tetragonal Al5P4As (I-4, tetragonal) by GFN1-xTB (tight binding) (remark: without LO-TO splitting) -> top zone-centre optical mode 398 1/cm
orthorhombic FePdPtNi (Pmmm, orthorhombic) by EAM (force field) -> lowest optical-branch frequency at the BZ center (negative for an imaginary mode) 117.5 1/cm
trigonal Cs2HfTiBr6 (P-3m1, trigonal) by r²SCAN -> calculated E_gap 0.00 eV
orthorhombic GaB2As3 (Imm2, orthorhombic), biaxial ε∥ = -0.5%, (001) plane by PET-OMat-S (machine-learned potential) -> volume 16.7 Å³ per atom